Computed values

At the BEEF-vdW level, Zr2TiCo2Si3 (space group Cmc21) (remark: doubtful: it includes the strain energy of another functional's geometry) shows an alloy formation enthalpy from the Cmcm parent compounds Zr3Co2Si3 and Ti3Co2Si3 of 11.27 meV atom⁻¹.